DFT results

ordered Hf0.2Zr0.2Ti0.6N (R3m, no. 160), Ti_Hf×, supercell size: 40 atoms, reference: pure elements / GGA-PBEsol / energy of formation -0.11 eV
Ga6N5Sb (Pm, no. 6), Vac_Ga× (site 3 of 6), 24-atom simulation cell / HSE / D(E) averaged from about 0.4 eV below to about 0.4 eV above E_F 0.102 states/eV per atom
TlBiSSe (R3m), Cd substituting for Tl, 1 in 7 / r²SCAN / substitutional energy 0.94 eV
IrPtSn4 (P4/mmm, no. 123), (101) slab, 11.1 Å thick / SCAN+rVV10 (remark: doubtful: it includes the strain energy of another functional's geometry) / E_surf 0.90 J m-2
ReOF2, Bi_Re in a sheet, 1 out of 8 / r2SCAN+rVV10 (remark: doubtful) / theoretical maximum gap around the Fermi energy 0.270 eV
SrY4In5 (P4/mmm), (110) surface, 10.6 Å film / GGA-PBEsol / E_vac − E_F 3.45 eV
Mg3Rh2Zn4 (C2/m, no. 12) / v2-sregTM / D(E) averaged from about 0.2 eV below to about 0.2 eV above E_F 0.340 states/eV per atom
HgZn3SeTe3 (Amm2), neutral Te vacancy (next to 1 Hg and 3 Zn), 32-atom cell / HISS / theoretical maximum gap around the Fermi energy 1.457 eV / theoretical highest occupied to lowest unoccupied eigenvalue gap 1.457 eV
HfNbSn (I4/mmm, no. 139), (001) slab, 22.7 Å thick / HSE / D(E) averaged from about 0.2 eV below to about 0.2 eV above E_F 0.303 states/eV per atom
β-InSe, Mn_In, 1 out of 16 / rev-vdW-DF2 / substitutional energy 1.16 eV
WC-type ZrSe (P-6m2, no. 187) / BEEF-vdW / D(E) averaged from about 0.4 eV below to about 0.4 eV above E_F 0.204 states/eV per atom
Ni4Al (I4/m) / EAM (force field) / incompressibility 172 GPa
TiCoCuAl (F-43m, no. 216) / TM / D(E) averaged from about 0.4 eV below to about 0.4 eV above E_F 0.752 states/eV per atom
Ti2In2AgAl3 (Pmmm, no. 47) / GGA-PBEsol / D(E) averaged from about 0.4 eV below to about 0.4 eV above E_F 0.423 states/eV per atom / ΔE_mix vs. Pmmm Ti2Ag3Al3 and Pmmm Ti2In3Al3 -82.41 meV per atom
Te (Pm-3m), (001) surface, 16.2 Å film / r²SCAN / average nearest-neighbor distance 3.143 Å / distance between the top and bottom atomic planes of the slab 12.59 Å / shortest nearest-neighbor distance 3.140 Å
ScBi3Se6 (P21/m, no. 11), (010) slab, 6.0 Å thick / GGA-PBEsol / average nearest-neighbor distance 2.631 Å / distance between the top and bottom atomic planes of the slab 6.403 Å / shortest nearest-neighbor distance 2.429 Å
δ-AuSn (P63/mmc, no. 194), Li_Au, 1 out of 16 / DFT-LDA (remark: doubtful) / D(E) averaged from about 0.4 eV below to about 0.4 eV above E_F 0.331 states/eV per atom
Y5Fe2 (C2/c, no. 15), (001) slab, 10.3 Å thick / MACE-MPA-0 (machine-learned potential) / E_surf 0.97 J m-2
Pt13Ni3 (Amm2), neutral Ni vacancy (next to 1 Ni and 11 Pt), 32-atom cell / r²SCAN / D(E) averaged from about 0.4 eV below to about 0.4 eV above E_F 1.133 states/eV per atom / spin polarisation near the Fermi level -24.79 % / total spin magnetic moment of the cell 12.75 Bohr magnetons / maximum local spin moment 1.191 Bohr magnetons
AlB2-type MgB2 (P6/mmm, no. 191), Ge_Mg, 1 out of 8 / HSE12s / D(E) averaged from about 0.4 eV below to about 0.4 eV above E_F 0.172 states/eV per atom
PbSnSe2, Pb_Sn× in a sheet, 36-atom simulation cell / HSEsol (remark: doubtful) / E_vac − E_CBM 4.84 eV
Mo3S3SeTe2 (Cm) / r2SCAN+D3(BJ) / hole effective mass (harmonic mean over directions) 0.986 mₑ
YC2 (C2/m, no. 12) / r²SCAN / lattice parameter a 5.160 Å / cell length b 5.081 Å / c-axis length 6.140 Å
Zr4Co (Ibam, no. 72), (010) slab, 12.6 Å thick / DFT-LDA / E_vac − E_F 2.84 eV